- cubic zinc manganese chromium sulfide (ZnMnCr<sub>4</sub>S<sub>8</sub>) (F-43m): Boltzmann equation in r²SCAN fractional contribution of intermode tunnelling to κ<sub>ph</sub> at T = 300 K from the phonon Boltzmann equation in r2SCAN 2.00 %, ⟨Γ/ω⟩ (phonon BTE, r2SCAN, 300 K) 0.60 %